Calculated properties

| formula | space group | case | method | remark | result |
|---|---|---|---|---|---|
| zirconium disilicide | Cmcm | Ca_Si defect, the lowest of the inequivalent sites | PBEsol on r2SCAN geometries | not checked against measurements | dissolution energy of Ca with elemental bulk Ca and Si as reference states 2.26 eV |
| single interstitial Mo atom in a-La2Si2O7 | - | charge +5, Fermi level at mid-gap, mean over cells' lowest sites | r²SCAN | not checked against measurements; a learned potential made the glass | dissolution energy relative to bulk Mo 0.61 eV; solution energy (atomic Mo reference) -5.00 eV |
| Ru2Al3 | I4/mmm | Fe_Al defect, the lowest of the inequivalent sites, rich limits set by the pure elements or spontaneous vacancies, ignoring other compounds | RPBE on r2SCAN geometries | not checked against measurements | heat of solution of bulk iron at the Ru-rich limit 0.30 eV; heat of solution of bulk iron at the Al-rich limit 1.43 eV |
| single interstitial W atom in a-HfO2 | - | charge +2, Fermi level at mid-gap, mean over cells' lowest sites | HSE06 on r2SCAN geometries | not checked against measurements; a learned potential made the glass | solution energy (atomic W reference) -5.34 eV |
| Nb4N3 | I4/mmm | Zr on Nb's site, the lowest of the inequivalent sites, rich limits set by the pure elements or spontaneous vacancies, ignoring other compounds | PBEsol on r2SCAN geometries | not checked against measurements | heat of solution of bulk zirconium at the Nb-rich limit -1.06 eV; heat of solution of bulk zirconium at the N-rich limit -3.10 eV |
| vanadium disilicide | P6222 | P at a vacancy trap on the V sublattice, P next to 8 Si and 4 V, one Si atom moved from its own site to a site of V, including the vacancy's formation, P taken from PH3 with release of H2, removed V referred to the pure element | r2SCAN+rVV10 on rescaled r2SCAN geometries | not checked against measurements | dissolution energy neglecting zero-point vibrations 4.23 eV; zero-point-corrected dissolution energy (zero-point term from r²SCAN) 4.05 eV |
| molybdenum phosphide | P-6m2 | Ir_Mo defect | optB86b-vdW on r2SCAN geometries | not checked against measurements | dissolution energy of Ir with elemental bulk Ir and Mo as reference states 1.75 eV |
| dinickel silicide | Pnma | Cr_Ni defect, the lowest of the inequivalent sites, rich limits set by the pure elements or spontaneous vacancies, ignoring other compounds | PBEsol on r2SCAN geometries | not checked against measurements | heat of solution of bulk chromium at the Ni-rich limit 1.13 eV; heat of solution of bulk chromium at the Si-rich limit 0.19 eV |
| tungsten mononitride | Pm-3m | Sb_W defect, rich limits set by the pure elements or spontaneous vacancies, ignoring other compounds | optB86b-vdW on r2SCAN geometries | not checked against measurements | heat of solution of bulk antimony at the W-rich limit 4.97 eV; heat of solution of bulk antimony at the N-rich limit 3.89 eV |
| hafnium diboride | P6/mmm | Sn_i defect | PBEsol on r2SCAN geometries | not checked against measurements; may not be converged with the cell's size; it pushes an atom of B off its site | dissolution energy of Sn, referenced to bulk Sn 13.65 eV |
| Zr | P63/mmc | interstitial C, most stable site, C next to 6 Zr, C taken from diamond | PBEsol on rescaled r2SCAN geometries | the same calculation in r2SCAN missed its lab check on heats of solution | dissolution energy neglecting zero-point vibrations -1.69 eV |
| single interstitial Be atom in a-Ru37Ta37N26 | - | relaxed from the largest voids, mean over sites | r²SCAN | not checked against measurements; a learned potential made the glass | dissolution energy relative to bulk Be -0.27 eV |